First-principles data

crystal  symmetry  system  theory  remark  result
rhombohedral Mg4Au3Cu  R-3m  Pd incorporated on the Au sublattice (PdAu) (14-fold site), 1 in every 12 substituted  PBEsol  -  DOS within ~0.4 eV of E_F 0.278 states/eV per atom
Mo6TlS8  R-3  Cl substituting for S (3-fold site), 1 in 16  rSCAN  doubtful: it includes the strain energy of another functional's geometry  substitution energy E_sub -0.5 eV
tetragonal AgCu4(110) surface  P4/nmm  7.6-Å-thick slab  HSE12s  -  calculated E_g 0.0 eV
trigonal GaAl3P3Sb  P3m1  neutral missing Al atom (VAl) (next to 4 P), vs. pure elements, 32 atoms/cell  r2SCAN  -  defect formation energy 4.3 eV
monoclinic CaMg11Pd  C2/m  -  AM05  -  DOS within ~0.4 eV of E_F 0.475 states/eV per atom
MnCuGa  P-62m  (10-10) surface, 20.1 Å film  r2SCAN  -  magnetization M 1.3 μB/atom
cubic YU3Bi4  Pm-3m  -  r2SCAN  -  DOS within ~0.4 eV of E_F 0.854 states/eV per atom; spin polarization near the Fermi level 86.70 %; highest spin moment of any atom 2.755 μB; mixing enthalpy with respect to Fm-3m UBi and Fm-3m YBi 6.615 meV/atom
Cs2RuCl6  Fm-3m  -  PBEsol+DMFT  -  largest paramagnetic-state d-shell local moment at long times 1.756 μB; largest unscreened (instantaneous) d-shell local moment 2.136 μB
monoclinic CuSnSbSe3  P2_1/m  neutral interstitial Sn (Sn_i), vs. pure elements, 24 atoms/cell  LDA  -  defect formation energy 0.9 eV
MnRh5In4  P4/mmm  (110) surface, 6.7 Å film  HSE06  -  work function Φ 4.5 eV
triclinic Mn3Fe6Co4Ni2  P-1  -  PET-OMat-S (machine-learned potential)  -  average volume per atom 11 Å3/atom
rhombohedral HfSHBr  R3m  nanosheet, 2-layer slab  r²SCAN+D3(BJ)  doubtful: the result may have an error that comes from the set-up or the analysis  electron band mass 2.91 mₑ
rhombohedral Li2PdTeO6  R3  neutral missing O atom (VO) (site 1 of 2), vs. pure elements, 40 atoms/cell  LDA  doubtful: it includes the strain energy of another functional's geometry  defect formation energy 2.8 eV
hexagonal W2Cr2CN3  P-6m2  neutral missing C atom (VC), 32-atom simulation cell  optB88-vdW  -  DOS within ~0.4 eV of E_F 0.553 states/eV per atom
orthorhombic Ir2Ni5Ga  Fmmm  -  PBEsol  -  average volume per atom 12 Å3/atom
tetragonal BaCrO4(100) surface  I4_1/amd  11.7-Å-thick slab  PBEsol  -  ionization potential 6.9 eV
cubic Ba2AlSbO6  Fm-3m  Zn incorporated on the Al sublattice (ZnAl), 1 in every 4 substituted  r2SCAN  -  substitution energy E_sub 5.5 eV
hexagonal Zr3Ir2AuAl3(10-10) surface  P-62m  18.9-Å-thick slab  HSE06  -  DOS within ~0.2 eV of E_F 0.320 states/eV per atom
cubic Ca2NF(001) surface  Fd-3m  7.4-Å-thick slab  r2SCAN  -  surface energy per unit area 0.7 J m-2
tetragonal La5SiTe4(001) surface  I4/m  12.7-Å-thick slab  MACE-MPA-0 (machine-learned potential)  -  surface energy per unit area 0.4 J m-2
cubic CaCu7O12  Im-3  neutral N interstitial (N_i), 40-atom simulation cell  SOGGA  -  DOS within ~0.4 eV of E_F 0.485 states/eV per atom
Fe6BSi2  P31m  -  N12  -  DOS within ~0.4 eV of E_F 0.786 states/eV per atom; spin polarization near the Fermi level -41.73 %; highest spin moment of any atom 2.082 μB
orthorhombic IrCuB(010) surface  Fdd2  9.9-Å-thick slab  PBEsol  -  work function Φ 5.3 eV
GaBNP  -  nanosheet  r2SCAN  -  ionization potential 5.5 eV